{"compound": "Hf2SiGeTe8", "space_group": "Cm, no. 8", "method": "PET-MAD-S 1.6 (machine-learned potential)", "remark": "doubtful: it includes the strain energy of another functional's geometry", "formation enthalpy [eV/atom]": -0.50}
{"compound": "β-NaFeO2-type LiInSe2", "method": "rev-vdW-DF2", "remark": "doubtful: it includes the strain energy of another functional's geometry", "formation enthalpy [eV/atom]": -0.85}
{"compound": "TiS2", "space_group": "Pca21, no. 29", "method": "r2SCAN", "formation enthalpy [eV/atom]": -1.32, "measured": "TiS2 (α, P-3m1): formation enthalpy -97.3 kcal/mol (298 K)"}
{"compound": "Sr2HfTiO6", "space_group": "P4/mmm, no. 123", "method": "LDA", "remark": "doubtful: it includes the strain energy of another functional's geometry", "formation enthalpy [eV/atom]": -3.59}
{"compound": "ordered InP0.5As0.5", "space_group": "Cm, no. 8", "method": "PBE", "formation enthalpy [eV/atom]": -0.25}
{"compound": "Nb3V3As2", "space_group": "R32", "method": "PBE", "remark": "doubtful: it includes the strain energy of another functional's geometry", "formation enthalpy [eV/atom]": -0.35}
{"compound": "SnF4", "space_group": "I4/mmm, no. 139", "system": "nanosheet, 1 layer", "method": "PET-MAD-S 1.6+D3(BJ) (machine-learned potential)", "formation enthalpy [eV/atom]": -2.55}
{"compound": "NaBiTe2", "space_group": "R3m", "method": "PET-OMAD-S (machine-learned potential)", "formation enthalpy [eV/atom]": -0.31}
{"compound": "YCu2Ge2", "space_group": "I4/mmm, no. 139", "method": "PET-OMat-S (machine-learned potential)", "formation enthalpy [eV/atom]": -0.52}
{"compound": "BiSb3STe5", "space_group": "Cm", "method": "PBE+D3", "remark": "doubtful: it includes the strain energy of another functional's geometry", "formation enthalpy [eV/atom]": -0.11}
{"compound": "InGa5P3As3", "space_group": "P31m, no. 157", "method": "PET-OMat-S (machine-learned potential)", "formation enthalpy [eV/atom]": -0.32}
{"compound": "GeSnO4", "space_group": "C2", "method": "PBEsol", "formation enthalpy [eV/atom]": -1.51}
{"compound": "ZrSiN2O", "space_group": "Cc, no. 9", "method": "PBE", "formation enthalpy [eV/atom]": -1.81}
{"compound": "ordered Bi2S1.5Te1.5", "space_group": "Cm, no. 8", "method": "RPBE+D3", "remark": "doubtful: it includes the strain energy of another functional's geometry", "formation enthalpy [eV/atom]": -0.30}
{"compound": "NaBiS2", "space_group": "R-3m", "method": "MACE-MPA-0 (machine-learned potential)", "formation enthalpy [eV/atom]": -0.77}
{"compound": "Sc2TiSiO7", "space_group": "Cm, no. 8", "method": "LAK", "remark": "doubtful: it includes the strain energy of another functional's geometry", "formation enthalpy [eV/atom]": -3.55}
{"compound": "Fe2PCl", "space_group": "P4mm", "system": "sheet, 1 layer", "method": "PET-OMat-S (machine-learned potential)", "remark": "doubtful: it includes the strain energy of another functional's geometry", "formation enthalpy [eV/atom]": -0.15}
{"compound": "perovskite YTiO3", "method": "RPBE", "remark": "doubtful: it includes the strain energy of another functional's geometry", "formation enthalpy [eV/atom]": -3.03}
{"compound": "Ga2Al3Sb5", "space_group": "Cm", "method": "LDA", "remark": "doubtful: it includes the strain energy of another functional's geometry", "formation enthalpy [eV/atom]": -0.17}
{"compound": "Ge2BiSbTeSe4", "space_group": "Cm, no. 8", "method": "r2SCAN", "remark": "doubtful: it includes the strain energy of another functional's geometry", "formation enthalpy [eV/atom]": -0.19}
{"compound": "Ce2TeI2", "space_group": "R-3m", "system": "sheet, 1 layer", "method": "PBE+D3(BJ)", "formation enthalpy [eV/atom]": -1.40}
{"compound": "ScInGa2Al4N8", "space_group": "I4mm, no. 107", "method": "PBEsol", "remark": "doubtful: it includes the strain energy of another functional's geometry", "formation enthalpy [eV/atom]": -0.85}
{"compound": "LiTaO3", "space_group": "C2/m, no. 12", "method": "SevenNet-0 (machine-learned potential)", "formation enthalpy [eV/atom]": -2.69, "measured": "LiTaO3 (hexagonal, R3c): formation enthalpy -1419.2 kJ/mol (298 K)"}
{"compound": "Ga2SbBi", "space_group": "R3m", "method": "PET-OMAD-S (machine-learned potential)", "formation enthalpy [eV/atom]": -0.03}
{"compound": "Mg2TiSiO6", "space_group": "R3, no. 146", "method": "PBE", "remark": "doubtful: it includes the strain energy of another functional's geometry", "formation enthalpy [eV/atom]": -2.73}
{"compound": "LiFeVO4", "space_group": "Cmcm, no. 63", "method": "LDA", "remark": "doubtful: it includes the strain energy of another functional's geometry", "formation enthalpy [eV/atom]": -2.37}
{"compound": "NbSSe", "space_group": "P-3m1", "method": "PET-MAD-S 1.6 (machine-learned potential)", "remark": "doubtful: it includes the strain energy of another functional's geometry", "formation enthalpy [eV/atom]": -1.08}
{"compound": "Ti2VN3", "space_group": "I4/mmm, no. 139", "method": "PET-OMat-S (machine-learned potential)", "formation enthalpy [eV/atom]": -1.53}
{"compound": "ordered In0.5Ga0.5As", "space_group": "P3m1, no. 156", "method": "r2SCAN", "formation enthalpy [eV/atom]": -0.38}
{"compound": "Cs2Rb2WSeO6", "space_group": "P3, no. 143", "method": "PBE", "remark": "doubtful: it includes the strain energy of another functional's geometry", "formation enthalpy [eV/atom]": -1.59}
{"compound": "α′-Ag3In", "method": "PBE+D3(BJ)", "remark": "doubtful: it includes the strain energy of another functional's geometry", "formation enthalpy [eV/atom]": -0.04}
{"compound": "Ni2ZnGa", "space_group": "P4/mmm", "method": "PBEsol", "formation enthalpy [eV/atom]": -0.36}